BSiPN4 (R3, rhombohedral)
functional: PBEsol
formation enthalpy: -0.95 eV/atom

Al2Se2ClBr (Cm, monoclinic)
functional: rVV10
formation enthalpy: -1.15 eV/atom